Simulation summary

Task: estimate the HSE06 ΔSCF on r2SCAN+rVV10 geometries result for an I atom (bonded to In; accepting an H bond from O; one of 3 alike) of intact adsorbed InI3 on α-cristobalite SiO2(101) slab with single (Q3) silanols at a coverage of 4.9 nm⁻² (adsorption density 0.61 nm⁻²) (remark: not checked against measurements).
Answer: EB(I 3d5/2) − EB(I 3d5/2, I bonded to In in InI3 gas) -0.81 eV